{"compound": "AsGa₄NP₂(010) slab", "space_group": "Cm, monoclinic", "system": "9.3-Å-thick slab", "method": "LDA", "ionization potential [eV]": 5.47}
{"compound": "CaAlB3O7", "space_group": "Cmme", "system": "neutral Ca vacancy, 48-atom cell", "method": "LDA", "net spin moment of the cell [μB]": 2, "largest spin moment on one atom [μB]": 0.242}
{"compound": "AuCoSn₆", "space_group": "R-3, rhombohedral", "system": "Pd dopant on an Au site (Pd_Au), site fraction 1/4", "method": "HSE06", "substitution energy [eV]": -0.60}
{"compound": "AlNbRu₂", "space_group": "P4/mmm, tetragonal", "method": "PBEsol", "calculated band gap [eV]": 0.00}